Computed values

[r2SCAN meta-GGA] tetragonal (P42/nmc) Hf0.5Zr0.5O2 doped with 6.25 at.% Ti (cation basis), ε_xx = ε_yy = -3% referred to the polar phase's (111) plane, this phase's own lowest-energy orientation, one SQS realization, Hf15Zr15Ti2O64 (remark: the same calculation in r2SCAN+rVV10 missed its lab check; the tetragonal cell is distorted, and is tetragonal only on average; linear only in small fields): mean static permittivity (at fixed strain) = 28.8, static permittivity normal to the film (at fixed strain, with its fourfold axis at about 55° to the film's normal) = 30.2, lowest principal static permittivity (at fixed strain) = 16.8, middle principal static permittivity (at fixed strain) = 32.3, highest principal static permittivity (at fixed strain) = 37.3
[B2GP-PLYP-D3(BJ)//ωB97X-D3(BJ)] gas-phase dissociative electron attachment e⁻ + SiH3Me → SiH2Me + H⁻ (remark: not checked against measurements): thermochemical threshold energy at 0 K = 3.34 eV
[optB88-vdW//rev-vdW-DF2] Rh3P2 in P-4m2 (remark: not checked against measurements; has imaginary modes): harmonic free energy of formation at 200 °C (from solid Rh and black phosphorus) = -0.633 eV/atom, harmonic free energy of formation at 300 °C (from solid Rh and black phosphorus) = -0.635 eV/atom, harmonic free energy of formation at 400 °C (from solid Rh and black phosphorus) = -0.637 eV/atom
[RPBE//rev-vdW-DF2] the reaction CH3C(CH)O* → CH3C(C)O* + H* on Mo(110) (remark: not checked against measurements): reaction energy (each species adsorbed separately) = -0.32 eV
[r2SCAN meta-GGA] amorphous In-Zn mixed oxide with a molar In-to-Zn ratio of 1:1, 12 O atoms (those within 4 Å of the defect) at an O vacancy (charge 0; the missing O was bonded to 2 In and 3 Zn; nearest metals Zn at 1.7 Å, In at 2.0 Å, Zn at 2.2 Å, Zn at 2.6 Å and In at 2.6 Å) (remark: not checked against measurements; a learned potential made the glass): mean initial-state O 1s binding-energy shift (relative to the same atoms without the defect) = 0.05 eV
[PBEsol on r2SCAN geometries] cubic AlP in F-43m, cubic, three-layer (111) twin lamella, for the two interfaces together: step in an electron's potential energy across the fault (going towards the cation face) = 0.064 eV
[PBE0-D3(BJ) on r2SCAN+rVV10 geometries] glassy MgAl2O4, reaction Al-O + H2O → Al-OH + H-O of one molecule with one Al-O bond, at a representative 1.82 Å Al–O bond, with the attacked Al coordinated by 5 O, and the leaving O by 2 Al and 1 Mg at 98° and 116° to that bond (remark: a learned potential made the glass): theoretical gap of the cell at Γ (before the molecule comes) = 6.06 eV
[r2SCAN meta-GGA] beta-Ga2O3, complex formed by C incorporated on the O sublattice and N incorporated on the O sublattice, charge -1, on the O site with 3 Ga at 1.84 to 1.94 Å, atom: N with 1 C at 1.56 Å and 3 Ga at 1.92 to 2.00 Å, part of the defect: Bader charge of N (ground state) = -1.35 e
[scalar-relativistic PBE0] an isolated pair of neutral Al and I atoms, lowest electronic state found, relative to the separate atoms (remark: not checked against measurements): interaction energy (2 Å apart) = -1.339 eV, interaction energy (2.2 Å apart) = -3.141 eV
[r2SCAN meta-GGA] amorphous oxide with a metal composition of In:Ga:Zn = 1:3:6, O atom (bonded to 1 In, 1 Ga and 2 Zn; 2.59 Å from the defect) at an O vacancy holding one H (charge -1; as H on metal; the missing O was bonded to 1 Ga and 3 Zn; nearest metals Ga at 1.7 Å, Zn at 2.0 Å, Zn at 2.7 Å, Zn at 3.1 Å and Zn at 3.2 Å) (remark: such values missed their lab check; a learned potential made the glass; it may ionize in a larger cell; metals trap two of the electrons, and in HSE06 such forms are almost never as stable as charge +1; the sign means little, as η is near 1): quadrupole coupling C_Q of ¹⁷O = -2.80 MHz, field-gradient asymmetry η = 0.91
[rev-vdW-DF2//r2SCAN+rVV10] Cu2O(100) surface bearing 5.6 bridging OH groups per nm², representing the native oxide of copper, tetrakis(dimethylamido)hafnium adsorbed on a full inhibitor layer of acetylacetone (enol) (bound by Hacac + OH* → C5H7O2* + H2O; 2.8 per nm²), cell footprint 1.43 nm² (remark: not checked against measurements): molecular adsorption energy (negative if bound) = -0.51 eV
[r2SCAN meta-GGA] Si, complex formed by a N substitutional and interstitial O, most stable geometry for each charge state (remark: one charge would lose its carrier to a band): transition level above valence band (+1/0) = 0.00 eV, pressure coefficient of the transition level's height above the valence band (+1/0) = 48 meV/GPa, pressure coefficient of the transition level's depth below the conduction band (+1/0) = -65 meV/GPa
[PBE0-D3(BJ)//ωB97X-D3(BJ)] the gas-phase ion-pair formation e⁻ + LuOCl → LuCl⁺ + O⁻ + e⁻ (remark: not checked against measurements): thermochemical threshold energy at 0 K = 11.14 eV
[r2SCAN+rVV10] aminated m-HfO2(001) with 3.8 bridging NH2/nm² and 3.8 bridging OH/nm², reaction aniline → NHPh* + H* (by N-H scission), cell footprint 1.06 nm² (remark: not checked against measurements; the slab has a lower form): reaction energy (from the separated reactants to the adsorbed products) = -0.46 eV
[BEEF-vdW on rescaled rev-vdW-DF2 geometries] one Sb dopant at a first-layer Rh lattice site of the Rh(111) slab (remark: the same calculation in rev-vdW-DF2 missed its lab check on pure metals): substitution energy (Sb taken from gaseous SbH3 minus 3/2 H2, Rh returned to solid Rh) = -3.21 eV, segregation energy (from the like site 4.3 Å deep, negative if this site is favored) = -1.44 eV
[HSE06 (partly with r2SCAN force constants) + T-matrix and Boltzmann transport] 3C-SiC, C vacancy, defects of charge +2, ignoring scattering from mobile carriers (remark: the same calculation in r2SCAN missed its lab check on dopants that give free carriers; the defect's scattering is probably a little low; may not be converged in the phonon mesh; from a small supercell, whose images affect the defect strongly; a lower structure may have been missed; this charge state may not be the stable one): lattice thermal conductivity at 300 K (1e17 defects/cm³) = 539 W/(m K), lattice thermal conductivity at 300 K (1e18 defects/cm³) = 520 W/(m K), lattice thermal conductivity at 300 K (1e19 defects/cm³) = 421 W/(m K), lattice thermal conductivity at 300 K (1e20 defects/cm³) = 233 W/(m K), lattice thermal conductivity at 300 K (1e21 defects/cm³) = 95.9 W/(m K)